The (11-20) surface of NaZr2AsTe2 in R-3m (4.0 Å film) was studied in r²SCAN, where its specific surface energy equals 0.58 J/m².

Within PBEsol, the (001) surface of scheelite-type CaMoO4 in I41/a (11.3 Å film) is found to have a specific surface energy of 0.47 J/m².

a BaCuSe₃Y(0 1 0) slab in P2₁/m (t_film = 6.1 Å) was studied in vdW-DF-C09 (remark: doubtful: it includes the strain energy of another functional's geometry), where its specific surface energy equals 0.99 J/m².

a Cu₄PdY₅(1 0 1) slab in P4/mmm (t_film = 10.1 Å) was studied in PBEsol, where its specific surface energy equals 1.49 J/m².